Computed values

LDA on r²SCAN+rVV10 geometries gives a free-standing (111) film of 5 cation layers cut from polar orthorhombic (Pca21) HfO2 (polar axis c, with 1 × (O added as a peroxide) on each face per 45 Å² cell) (remark: not checked against measurements; includes the effect of the field from its faces' net charge) a surface excess energy per unit area relative to the parent crystal and gaseous O2 at 0 K, averaged over both sides of 1.588 J/m2, a relative energy (references: bulk monoclinic P21/c and free O2, 0 K) of 493.8 meV per cation and a surface peroxide formation energy E_f per extra O atom (bare slab reference, O2 reservoir, negative if favorable) of -0.227 eV.
r²SCAN+rVV10 gives a Ru atom (in a molecule with no bond to the surface; bonded to 8 C) of intact adsorbed RuCpEt(CO)2 on a-SiO2 (4.1 OH/nm²) (θ = 0.69 nm⁻²) (remark: one small patch, and a learned potential made the glass; the surface is metastable, as it has a lower form) a distance from Ru to its nearest bonded C neighbour of 1.82 Å, a longest Ru–C bond length of 2.30 Å and a height z (z = 0 at the top heavy atom of the adsorbate-free surface) of -0.1 Å.
HSE06 on r²SCAN geometries gives a Zn atom (bonded to 4 O; 3.73 Å from the defect) at an O vacancy (charge +2; the missing O was bonded to 1 In, 2 Ga and 1 Zn; nearest metals Ga at 1.9 Å, Ga at 2.0 Å, Zn at 2.1 Å, In at 2.5 Å and Zn at 3.7 Å) in amorphous InGaZnO4 of low density (5.24 g/cm³) (remark: such values missed their lab check; a learned potential made the glass; includes a lasting rearrangement of the glass) an electric quadrupole interaction constant C_Q(⁶⁷Zn) of 24.4 MHz.
harmonic transition-state theory on RPBE//rev-vdW-DF2 gives the reaction Ru(Me-amd)* + O* → Ru(CH3NC(CH3)NCH2)* + OH* on Ru(0001) (Me-amd: N,N'-dimethylacetamidinate) (remark: the barrier may be too low, as DFT didn't follow the whole path) a log10 k_fwd (s⁻¹ per site, unit coverages) at 200 °C of 4.6, a log10 k_fwd (s⁻¹ per site, unit coverages) at 300 °C of 6.3, a log10 k_fwd (s⁻¹ per site, unit coverages) at 400 °C of 7.6 and a log10 of the reverse reaction rate per site in s⁻¹ at unit coverages and 300 °C of 5.9.
vdW-DF2 predicts that Al(NMe2)3 adsorbed on bare TiN(100) (intact molecule, surface coverage 0.86 nm^-2) (remark: the same calculation in r2SCAN+rVV10 missed its lab check; counts from the monomer, though the vapour can be largely dimers) has an electronic adsorption energy ΔE_ads, exothermic negative of -2.22 eV.
DD-PBE0 on HSE06 geometries gives Fe(Si) in Si-I (charge +1, spin 3/2, about Cs symmetry, nucleus: Si with 3 Si at 2.32 to 2.37 Å and 1 Fe at 2.39 Å, 2.39 Å from the atom with the most spin, mean of 2 alike) (remark: not fully relaxed; may be spin-contaminated; not a gapped ground state in this method; sensitive to the k-mesh) a Voronoi atomic spin population ρ of -0.091 electrons.